Simulation summary

Task: estimate the DFT (r2SCAN) result for substitutional B on the Y site (B$_\text{Y}$) in cubic yttrium oxide in Ia$\bar{3}$ (Wyckoff 8a site, 6-fold coordinated by O, mean neighbour distance 2.28 Å) (remark: this charge state isn't settled).
Answer: Q$_{Bader}$(B), q = -1 2.40 e and Q$_{Bader}$(B), q = -2 2.39 e

Task: estimate the RPBE+D4 result for interstitial C at the coincidence interface of Al-terminated θ-CuAl2(001) with two sheets of graphene (interfacial area of 1.08 nm² per solute, 3:20 surface-cell matching, rotated 15°, strains of 3.5% and -0.4% applied to the graphene) (remark: not checked against measurements; an idealized interface, with no sites tried inside the graphene).
Answer: lowest segregation energy relative to an interstitial site in bulk CuAl$_{2}$ (negative = favored) 0.03 eV